{"compound": "SbAl₄BAs₆", "space_group": "P3m1", "method": "PBEsol", "mean density of states in a window of roughly ±0.4 eV centred on EF [states/eV per atom]": 0.314}